DFT results

At the r²SCAN level, TiTaPt$_{2}$ (P4/mmm) shows a bare intraband plasma frequency ħω_p of 5.82 eV, an unscreened plasma energy (minimum over polarisation directions) of 5.26 eV, a lowest volume plasmon energy E$_{p}$ of 13.95 eV, a plasmonic figure of merit −ε′/ε″ at 633 nm of 0.41, a total solar absorptance of an opaque surface of 37 % and a T$_{vis}$ of a 10 nm film of 22 %.